HSE06 gives TiPo2O6 [Aea2] a calculated least direct gap of 3.97 eV, a calculated band gap with spin-orbit coupling of 3.03 eV, a density of 7.83 g/cm³ and an energy above competing phases of 45 meV/atom. HSE06+D3 gives InGe2Se [P3m1] a calculated least direct gap of 0.88 eV and a density of 5.61 g/cm³. HSEsol predicts that CuTiO3 [P-1] has a calculated least direct gap of 3.52 eV, a density of 5.19 g/cm³ and an energy above competing phases of 28 meV/atom. HSE06 gives Bi2Ge4Se7 [Cm] a calculated least direct gap of 0.81 eV. HSE06 gives Li2CdSi [F-43m] a calculated least direct gap of 1.31 eV. HSE06 predicts that Cu2ZnBSe3Cl [Pmn21] has a calculated least direct gap of 1.98 eV, a density of 4.85 g/cm³ and an energy above competing phases of 63 meV/atom. r²SCANh predicts that Cu3GeO4 [P2/m] has a calculated least direct gap of 2.14 eV, a density of 6.24 g/cm³ and an energy above competing phases of 12 meV/atom. r²SCANh predicts that LiMgNbO4 [Imma] has a calculated least direct gap of 4.16 eV, a calculated band gap with spin-orbit coupling of 4.13 eV, a density of 3.98 g/cm³ and an energy above competing phases of 76 meV/atom. HSE06 predicts that K3NaMg2Si2O8 [Pc] has a calculated least direct gap of 5.90 eV. HSE06 gives Er2HfS5 [Pnma] (remark: 4f levels left out) a calculated least direct gap of 2.04 eV. HSE06 gives BaS7 [C2] a calculated least direct gap of 2.73 eV and a calculated band gap with spin-orbit coupling of 2.73 eV. HSE06 predicts that Sr4Sb2Se [I-42d] has a calculated least direct gap of 1.75 eV.